Relaxed structures from a DFT study of Bi on Pt's site at the 1/2⟨110⟩ 60° dislocation in Pt (Fm-3m)

They can include metastable forms and reference structures, such as a clean host or a free molecule. Learned potentials proposed many of the starting structures, and made any amorphous part.

The defect in the dipole's cell (BiPt629), relaxed in PBEsol with the first 417 atoms held:
630
Lattice="42.2779 0 -0.6929 1.1936 27.1104 0.6847 0 0 8.3149" pbc="T T T"
Pt 19.886 1.14 -0.294
Pt 40.86 10.074 -0.264
Pt 42.398 12.442 -0.335
Pt 14.929 1.365 -0.198
Pt 28.166 5.28 -0.194
Pt 23.306 5.441 -0.23
Pt 25.012 7.633 -0.173
Pt 39.349 7.726 -0.17
Pt 36.134 9.88 -0.16
Pt 41.211 3.319 -0.053
Pt 37.839 5.403 -0.083
Pt 29.799 7.508 -0.136
Pt 34.577 7.553 -0.115
Pt 31.403 9.778 -0.118
Pt 26.667 9.852 -0.117
Pt 23.578 12.271 -0.046
Pt 20.491 14.74 0.061
Pt 22.11 16.962 0.119
Pt 6.497 8.136 0.16
Pt 19.104 19.406 0.208
Pt 20.867 21.591 0.25
Pt 3.283 10.302 0.276
Pt 22.611 23.738 0.27
Pt 1.832 7.935 0.397
Pt 19.376 26.111 0.375
Pt 3.902 3.552 0.641
Pt 0.425 5.613 0.55
Pt 2.385 1.282 0.67
Pt 5.384 5.79 0.67
Pt 7.409 1.505 0.841
Pt 22.359 1.022 1.047
Pt 17.409 1.259 1.143
Pt 24.053 3.176 1.091
Pt 12.444 1.446 1.191
Pt 19.124 3.394 1.151
Pt 9.064 3.68 1.159
Pt 30.59 5.237 1.244
Pt 25.738 5.352 1.16
Pt 20.866 5.542 1.173
Pt 15.929 5.752 1.247
Pt 27.405 7.556 1.227
Pt 22.625 7.728 1.214
Pt 41.734 7.829 1.162
Pt 38.498 9.97 1.181
Pt 14.135 3.605 1.255
Pt 35.419 5.313 1.308
Pt 40.266 5.507 1.277
Pt 10.762 5.854 1.346
Pt 32.19 7.507 1.269
Pt 36.963 7.631 1.253
Pt 17.899 7.949 1.26
Pt 13.284 8.148 1.343
Pt 29.034 9.793 1.27
Pt 33.769 9.811 1.255
Pt 24.306 9.941 1.27
Pt 19.616 10.17 1.302
Pt 25.925 12.167 1.324
Pt 42.171 1.156 1.377
Pt 8.763 8.133 1.436
Pt 14.958 10.408 1.369
Pt 21.236 12.392 1.36
Pt 16.558 12.638 1.411
Pt 22.828 14.614 1.423
Pt 2.049 26.11 1.411
Pt 7.009 26.345 1.436
Pt 10.299 10.499 1.458
Pt 11.866 12.784 1.473
Pt 18.149 14.861 1.467
Pt 13.451 15.044 1.499
Pt 8.742 15.061 1.545
Pt 19.773 17.083 1.526
Pt 15.062 17.283 1.539
Pt 10.327 17.362 1.539
Pt 7.154 19.589 1.536
Pt 3.893 21.74 1.505
Pt 8.726 21.892 1.52
Pt 5.439 24.047 1.453
Pt 5.625 10.413 1.583
Pt 7.17 12.741 1.56
Pt 4.032 14.919 1.631
Pt 5.595 17.263 1.58
Pt 21.477 19.298 1.577
Pt 2.381 19.417 1.591
Pt 16.719 19.502 1.596
Pt 11.931 19.631 1.558
Pt 13.566 21.857 1.617
Pt 10.327 24.161 1.561
Pt 4.186 8.041 1.68
Pt 0.937 10.184 1.742
Pt 2.468 12.557 1.679
Pt 18.426 21.693 1.653
Pt 20.14 23.853 1.695
Pt 15.229 24.049 1.711
Pt 21.849 25.993 1.715
Pt 11.971 26.372 1.709
Pt 16.908 26.219 1.792
Pt 2.878 5.714 1.933
Pt 1.406 3.435 2.005
Pt 4.893 1.414 2.082
Pt 6.46 3.672 2.175
Pt 42.398 12.442 2.437
Pt 19.886 1.14 2.478
Pt 9.943 1.492 2.474
Pt 21.594 3.28 2.498
Pt 23.306 5.441 2.541
Pt 40.859 10.074 2.507
Pt 14.929 1.365 2.573
Pt 16.637 3.508 2.587
Pt 28.166 5.28 2.577
Pt 18.411 5.65 2.59
Pt 8.079 5.824 2.644
Pt 29.799 7.508 2.636
Pt 25.012 7.633 2.599
Pt 39.349 7.726 2.602
Pt 20.252 7.835 2.617
Pt 36.134 9.88 2.612
Pt 41.211 3.319 2.719
Pt 11.615 3.668 2.662
Pt 37.839 5.403 2.688
Pt 13.394 5.828 2.683
Pt 34.577 7.553 2.657
Pt 15.576 8.061 2.684
Pt 31.403 9.778 2.654
Pt 26.667 9.852 2.654
Pt 21.955 10.049 2.667
Pt 17.285 10.295 2.717
Pt 23.578 12.271 2.726
Pt 11.017 8.177 2.773
Pt 12.629 10.482 2.798
Pt 18.898 12.518 2.77
Pt 14.214 12.732 2.826
Pt 20.491 14.74 2.833
Pt 2.986 23.939 2.84
Pt 4.534 26.236 2.789
Pt 6.497 8.136 2.932
Pt 7.97 10.47 2.898
Pt 9.519 12.784 2.899
Pt 15.803 14.967 2.87
Pt 11.096 15.078 2.904
Pt 22.11 16.962 2.891
Pt 17.423 17.193 2.923
Pt 7.96 17.331 2.938
Pt 12.695 17.344 2.923
Pt 4.767 19.512 2.939
Pt 9.541 19.634 2.925
Pt 6.312 21.83 2.886
Pt 11.142 21.902 2.95
Pt 7.883 24.131 2.87
Pt 9.486 26.403 2.935
Pt 3.283 10.302 3.048
Pt 4.817 12.664 3.001
Pt 6.387 15.004 2.968
Pt 3.231 17.173 3.01
Pt 19.104 19.406 2.98
Pt 14.325 19.58 2.967
Pt 20.867 21.591 3.021
Pt 15.994 21.783 3.035
Pt 22.611 23.738 3.042
Pt 12.779 24.121 3.044
Pt 1.679 14.814 3.077
Pt 17.681 23.958 3.103
Pt 19.376 26.111 3.147
Pt 1.832 7.935 3.169
Pt 14.443 26.308 3.173
Pt 0.425 5.613 3.322
Pt 2.385 1.282 3.441
Pt 3.902 3.552 3.412
Pt 5.385 5.79 3.442
Pt 7.409 1.505 3.613
Pt 22.359 1.022 3.818
Pt 17.409 1.259 3.915
Pt 24.053 3.176 3.863
Pt 19.124 3.394 3.923
Pt 9.064 3.68 3.931
Pt 25.738 5.352 3.931
Pt 20.866 5.543 3.944
Pt 41.734 7.829 3.933
Pt 12.444 1.446 3.963
Pt 14.135 3.605 4.027
Pt 30.59 5.237 4.016
Pt 40.266 5.507 4.048
Pt 15.929 5.752 4.018
Pt 32.19 7.507 4.04
Pt 27.405 7.556 3.998
Pt 36.963 7.631 4.025
Pt 22.625 7.728 3.986
Pt 17.9 7.949 4.032
Pt 29.034 9.793 4.042
Pt 33.769 9.811 4.026
Pt 24.306 9.941 4.042
Pt 38.498 9.97 3.953
Pt 42.171 1.156 4.149
Pt 35.419 5.313 4.079
Pt 10.763 5.854 4.118
Pt 13.284 8.148 4.114
Pt 19.616 10.17 4.074
Pt 14.958 10.408 4.14
Pt 25.925 12.167 4.095
Pt 21.236 12.392 4.132
Pt 8.763 8.133 4.208
Pt 10.299 10.499 4.23
Pt 16.558 12.638 4.183
Pt 11.866 12.784 4.245
Pt 22.828 14.614 4.195
Pt 18.149 14.861 4.239
Pt 5.439 24.047 4.225
Pt 2.049 26.11 4.182
Pt 7.009 26.345 4.208
Pt 7.17 12.741 4.331
Pt 13.451 15.044 4.271
Pt 8.742 15.061 4.316
Pt 19.773 17.083 4.298
Pt 15.062 17.283 4.311
Pt 10.327 17.362 4.311
Pt 21.477 19.298 4.349
Pt 7.153 19.589 4.308
Pt 11.931 19.631 4.33
Pt 3.893 21.74 4.277
Pt 8.726 21.892 4.292
Pt 10.327 24.161 4.332
Pt 5.625 10.413 4.355
Pt 2.468 12.557 4.45
Pt 4.032 14.919 4.403
Pt 5.595 17.263 4.352
Pt 2.381 19.417 4.362
Pt 16.719 19.502 4.367
Pt 18.426 21.693 4.425
Pt 13.566 21.857 4.389
Pt 4.186 8.041 4.452
Pt 0.937 10.184 4.514
Pt 20.14 23.853 4.467
Pt 15.229 24.049 4.482
Pt 21.849 25.992 4.487
Pt 11.971 26.372 4.48
Pt 16.908 26.219 4.564
Pt 2.878 5.714 4.705
Pt 1.406 3.435 4.777
Pt 4.894 1.414 4.854
Pt 6.46 3.672 4.947
Pt 19.886 1.14 5.25
Pt 9.943 1.492 5.246
Pt 42.398 12.442 5.208
Pt 14.929 1.365 5.345
Pt 21.594 3.28 5.27
Pt 28.166 5.28 5.349
Pt 23.306 5.441 5.313
Pt 40.859 10.074 5.279
Pt 16.638 3.508 5.359
Pt 11.615 3.668 5.433
Pt 18.412 5.65 5.362
Pt 8.079 5.824 5.416
Pt 29.799 7.508 5.408
Pt 25.012 7.633 5.37
Pt 34.577 7.553 5.428
Pt 39.349 7.726 5.373
Pt 20.252 7.835 5.389
Pt 31.403 9.778 5.425
Pt 26.667 9.852 5.426
Pt 36.134 9.88 5.384
Pt 21.955 10.049 5.439
Pt 41.211 3.319 5.491
Pt 37.839 5.403 5.46
Pt 13.394 5.828 5.455
Pt 15.576 8.061 5.456
Pt 11.017 8.177 5.545
Pt 17.285 10.295 5.489
Pt 23.578 12.271 5.498
Pt 18.898 12.518 5.542
Pt 12.629 10.482 5.569
Pt 14.214 12.732 5.597
Pt 20.491 14.74 5.604
Pt 15.803 14.967 5.641
Pt 2.986 23.939 5.612
Pt 7.883 24.131 5.642
Pt 4.534 26.236 5.56
Pt 6.497 8.136 5.703
Pt 7.97 10.47 5.67
Pt 9.519 12.784 5.67
Pt 6.387 15.004 5.739
Pt 11.096 15.078 5.675
Pt 22.11 16.962 5.663
Pt 17.423 17.193 5.695
Pt 7.96 17.331 5.71
Pt 12.695 17.344 5.695
Pt 4.767 19.512 5.711
Pt 9.541 19.634 5.697
Pt 14.325 19.58 5.739
Pt 6.312 21.83 5.658
Pt 11.142 21.902 5.722
Pt 9.486 26.403 5.706
Pt 3.283 10.302 5.819
Pt 4.817 12.664 5.772
Pt 1.679 14.814 5.848
Pt 3.231 17.173 5.782
Pt 19.104 19.406 5.751
Pt 20.867 21.591 5.793
Pt 15.994 21.783 5.807
Pt 22.61 23.738 5.813
Pt 12.779 24.121 5.815
Pt 1.832 7.935 5.94
Pt 17.68 23.958 5.875
Pt 19.376 26.111 5.919
Pt 14.443 26.308 5.944
Pt 0.425 5.613 6.093
Pt 2.385 1.282 6.213
Pt 3.902 3.552 6.184
Pt 5.385 5.79 6.213
Pt 7.409 1.505 6.384
Pt 22.359 1.022 6.59
Pt 24.053 3.176 6.634
Pt 17.409 1.259 6.687
Pt 12.444 1.446 6.735
Pt 19.124 3.394 6.695
Pt 9.064 3.68 6.702
Pt 25.738 5.352 6.703
Pt 20.866 5.543 6.716
Pt 41.734 7.829 6.705
Pt 38.498 9.97 6.725
Pt 14.135 3.605 6.798
Pt 30.59 5.237 6.788
Pt 40.266 5.507 6.82
Pt 15.929 5.752 6.79
Pt 32.19 7.507 6.812
Pt 27.405 7.556 6.77
Pt 36.963 7.631 6.797
Pt 22.625 7.728 6.758
Pt 17.9 7.949 6.803
Pt 29.034 9.793 6.814
Pt 33.769 9.811 6.798
Pt 24.306 9.941 6.814
Pt 19.616 10.17 6.846
Pt 42.171 1.156 6.921
Pt 35.419 5.313 6.851
Pt 10.762 5.854 6.889
Pt 13.284 8.148 6.886
Pt 14.958 10.408 6.912
Pt 25.925 12.167 6.867
Pt 21.236 12.392 6.904
Pt 8.763 8.133 6.98
Pt 10.299 10.499 7.002
Pt 16.558 12.638 6.954
Pt 11.866 12.784 7.017
Pt 22.828 14.614 6.966
Pt 18.149 14.861 7.011
Pt 13.451 15.044 7.042
Pt 3.893 21.74 7.048
Pt 5.439 24.047 6.996
Pt 2.049 26.11 6.954
Pt 7.009 26.345 6.979
Pt 5.625 10.413 7.126
Pt 7.17 12.741 7.103
Pt 8.742 15.061 7.088
Pt 19.773 17.083 7.07
Pt 5.595 17.263 7.123
Pt 15.062 17.283 7.083
Pt 10.327 17.362 7.083
Pt 21.477 19.298 7.12
Pt 2.381 19.417 7.134
Pt 16.719 19.502 7.139
Pt 7.153 19.589 7.08
Pt 11.931 19.631 7.101
Pt 8.726 21.892 7.063
Pt 10.327 24.161 7.104
Pt 4.186 8.041 7.224
Pt 2.468 12.557 7.222
Pt 4.032 14.919 7.174
Pt 18.426 21.693 7.196
Pt 13.566 21.857 7.16
Pt 20.14 23.853 7.239
Pt 0.937 10.184 7.286
Pt 15.229 24.049 7.254
Pt 21.849 25.992 7.259
Pt 16.908 26.219 7.336
Pt 11.971 26.372 7.252
Pt 1.406 3.435 7.549
Pt 2.878 5.714 7.477
Pt 4.893 1.414 7.625
Pt 6.46 3.672 7.718
Pt 9.943 1.492 8.018
Pt 21.594 3.28 8.042
Pt 16.637 3.508 8.131
Pt 18.411 5.65 8.134
Pt 11.615 3.668 8.205
Pt 8.079 5.824 8.187
Pt 13.393 5.828 8.227
Pt 20.252 7.835 8.16
Pt 15.576 8.061 8.227
Pt 21.955 10.049 8.211
Pt 11.017 8.177 8.317
Pt 17.285 10.295 8.261
Pt 12.629 10.482 8.341
Pt 18.898 12.518 8.314
Pt 4.533 26.236 8.332
Pt 7.97 10.47 8.442
Pt 14.214 12.732 8.369
Pt 9.519 12.784 8.442
Pt 15.803 14.967 8.413
Pt 11.096 15.078 8.447
Pt 6.312 21.83 8.429
Pt 2.986 23.939 8.384
Pt 7.883 24.131 8.414
Pt 4.817 12.664 8.544
Pt 6.387 15.004 8.511
Pt 17.423 17.193 8.467
Pt 7.96 17.331 8.482
Pt 12.695 17.344 8.467
Pt 4.767 19.512 8.483
Pt 9.541 19.634 8.468
Pt 14.325 19.58 8.511
Pt 11.142 21.902 8.493
Pt 9.485 26.403 8.478
Pt 1.679 14.814 8.62
Pt 3.231 17.173 8.554
Pt 15.994 21.783 8.578
Pt 17.68 23.958 8.647
Pt 12.779 24.121 8.587
Pt 14.443 26.308 8.716
Pt 24.819 0.923 -0.371
Pt 29.754 0.789 -0.287
Pt 26.499 3.096 -0.291
Pt 39.266 14.587 -0.264
Pt 37.702 12.219 -0.212
Pt 31.411 2.979 -0.123
Pt 33.007 5.249 -0.093
Pt 28.275 12.093 -0.077
Pt 32.985 12.072 -0.121
Pt 29.859 14.35 -0.051
Pt 34.564 14.376 -0.142
Pt 34.726 0.795 0.014
Pt 39.69 1.037 0.017
Pt 36.291 3.097 -0.022
Pt 25.169 14.496 0.011
Pt 31.432 16.623 -0.042
Pt 32.982 18.953 -0.026
Pt 26.774 16.727 0.052
Pt 28.462 18.99 0.075
Pt 30.786 21.285 0.105
Pt 23.83 19.176 0.158
Pt 25.77 21.379 0.171
Pt 27.576 23.544 0.172
Pt 29.275 25.717 0.231
Pt 32.619 23.493 0.278
Pt 24.32 25.879 0.279
Pt 34.329 25.629 0.638
Pt 37.849 23.591 0.824
Pt 42.806 23.829 0.785
Pt 39.356 25.867 0.769
Pt 36.385 21.34 0.873
Pt 41.323 21.535 0.881
Pt 27.277 0.848 1.018
Pt 39.909 19.214 1.029
Pt 40.052 12.329 1.113
Pt 41.611 14.702 1.059
Pt 38.455 16.847 1.136
Pt 28.952 3.028 1.151
Pt 35.344 12.127 1.225
Pt 36.922 14.463 1.186
Pt 35.246 18.982 1.241
Pt 32.248 0.737 1.292
Pt 33.851 3.006 1.341
Pt 30.628 12.058 1.291
Pt 32.209 14.341 1.295
Pt 33.774 16.638 1.286
Pt 37.192 0.903 1.418
Pt 38.743 3.203 1.357
Pt 27.513 14.404 1.368
Pt 29.102 16.654 1.394
Pt 30.729 18.955 1.418
Pt 24.444 16.836 1.474
Pt 26.157 19.067 1.504
Pt 28.243 21.306 1.524
Pt 33.596 21.301 1.535
Pt 30.075 23.497 1.54
Pt 23.308 21.478 1.6
Pt 25.083 23.631 1.605
Pt 26.792 25.784 1.62
Pt 0.872 17.069 1.683
Pt 31.761 25.696 1.732
Pt 35.243 23.434 2.102
Pt 36.824 25.713 2.147
Pt 41.836 25.989 2.128
Pt 40.328 23.71 2.203
Pt 42.282 19.314 2.339
Pt 38.874 21.431 2.298
Pt 24.818 0.923 2.401
Pt 40.798 16.961 2.445
Pt 29.743 0.802 2.489
Pt 26.499 3.096 2.482
Pt 39.268 14.587 2.506
Pt 37.544 19.114 2.511
Pt 32.984 12.07 2.65
Pt 37.703 12.219 2.558
Pt 34.566 14.373 2.628
Pt 36.123 16.71 2.593
Pt 31.411 2.981 2.65
Pt 36.288 3.091 2.749
Pt 33.007 5.248 2.679
Pt 28.275 12.092 2.695
Pt 29.86 14.351 2.72
Pt 31.435 16.628 2.731
Pt 32.984 18.965 2.736
Pt 34.715 0.782 2.786
Pt 39.677 1.032 2.786
Pt 25.169 14.496 2.782
Pt 26.773 16.726 2.823
Pt 28.455 18.985 2.847
Pt 23.828 19.175 2.93
Pt 30.853 21.289 2.857
Pt 25.752 21.375 2.944
Pt 1.471 21.639 2.919
Pt 27.563 23.545 2.941
Pt 32.6 23.476 3.01
Pt 29.261 25.72 3.001
Pt 24.319 25.879 3.051
Pt 34.301 25.613 3.406
Pt 39.329 25.856 3.536
Pt 36.33 21.337 3.636
Pt 41.325 21.533 3.65
Pt 37.811 23.575 3.591
Pt 42.801 23.83 3.555
Pt 27.276 0.848 3.792
Pt 41.61 14.703 3.831
Pt 39.908 19.209 3.794
Pt 28.951 3.028 3.925
Pt 40.052 12.329 3.885
Pt 38.456 16.841 3.903
Pt 35.345 12.125 3.996
Pt 36.922 14.459 3.953
Pt 33.778 16.622 4.045
Pt 35.243 18.98 4.018
Pt 32.247 0.727 4.065
Pt 33.849 3.004 4.112
Pt 38.742 3.203 4.127
Pt 30.628 12.057 4.063
Pt 32.208 14.338 4.065
Pt 27.513 14.403 4.139
Pt 37.19 0.902 4.189
Pt 29.101 16.653 4.166
Pt 24.444 16.835 4.246
Pt 30.728 18.957 4.184
Pt 33.499 21.288 4.246
Pt 26.157 19.067 4.277
Pt 28.234 21.303 4.274
Pt 30.059 23.496 4.299
Pt 23.307 21.478 4.374
Pt 25.082 23.63 4.379
Pt 26.79 25.783 4.394
Pt 0.872 17.069 4.456
Pt 31.746 25.693 4.48
Pt 35.235 23.435 4.864
Pt 36.823 25.711 4.917
Pt 41.835 25.991 4.896
Pt 38.892 21.429 5.05
Pt 40.33 23.714 4.968
Pt 42.28 19.315 5.111
Pt 24.82 0.922 5.173
Pt 40.796 16.961 5.218
Pt 29.754 0.785 5.265
Pt 26.499 3.096 5.254
Pt 37.702 12.217 5.33
Pt 39.266 14.586 5.279
Pt 37.564 19.094 5.268
Pt 31.41 2.977 5.421
Pt 33.006 5.248 5.45
Pt 32.985 12.071 5.422
Pt 34.564 14.372 5.401
Pt 36.122 16.687 5.355
Pt 36.289 3.096 5.519
Pt 28.275 12.092 5.466
Pt 29.859 14.349 5.493
Pt 31.429 16.617 5.503
Pt 32.991 18.911 5.48
Pt 34.722 0.788 5.556
Pt 39.69 1.04 5.555
Pt 25.168 14.496 5.553
Pt 26.774 16.727 5.595
Pt 28.46 18.988 5.62
Pt 30.767 21.284 5.622
Pt 23.83 19.176 5.702
Pt 25.766 21.377 5.719
Pt 1.472 21.639 5.69
Pt 27.571 23.543 5.713
Pt 32.56 23.482 5.768
Pt 29.268 25.717 5.775
Pt 24.32 25.879 5.823
Pt 34.317 25.607 6.182
Pt 42.805 23.829 6.326
Pt 39.358 25.871 6.305
Pt 36.45 21.322 6.402
Pt 41.323 21.534 6.423
Pt 37.857 23.596 6.357
Pt 27.28 0.845 6.563
Pt 41.61 14.703 6.603
Pt 39.908 19.21 6.57
Pt 28.952 3.027 6.695
Pt 40.052 12.329 6.657
Pt 36.921 14.46 6.728
Pt 38.451 16.84 6.679
Pt 32.254 0.729 6.833
Pt 30.628 12.056 6.834
Pt 35.345 12.126 6.768
Pt 32.208 14.339 6.838
Pt 33.77 16.625 6.828
Pt 35.283 18.92 6.771
Pt 33.851 3.007 6.883
Pt 38.748 3.207 6.899
Pt 27.511 14.401 6.911
Pt 29.1 16.653 6.939
Pt 37.218 0.925 6.96
Pt 24.444 16.835 7.018
Pt 30.742 18.957 6.954
Pt 26.159 19.066 7.049
Bi 33.682 21.32 7.04
Pt 28.256 21.307 7.056
Pt 23.311 21.479 7.145
Pt 30.076 23.492 7.084
Pt 25.087 23.631 7.15
Pt 0.871 17.069 7.227
Pt 26.795 25.782 7.165
Pt 31.773 25.669 7.27
Pt 35.36 23.496 7.662
Pt 40.343 23.717 7.743
Pt 36.889 25.762 7.686
Pt 41.846 25.993 7.669
Pt 38.892 21.433 7.841
Pt 42.281 19.315 7.883
Pt 40.796 16.962 7.989
Pt 36.12 16.694 8.147
Pt 37.559 19.103 8.06
Pt 1.471 21.638 8.462
